Within HISS, interstitial O in amorphous InGaZnO4 of low density (4.75 g/cm³) (at a site where it rests at charge 0 as a peroxide ion, with O bonded to Ga at 1.86 Å, and O bonded to Zn at 1.97 Å, In at 2.14 Å, Fermi level at the conduction band minimum, against ½O2) (remark: a learned potential made the glass; not checked against measurements, and a related check on crystals missed; one site in one model) is found to have a formation energy (charge 0) of 0.85 eV and a formation energy (charge -2) of -1.62 eV.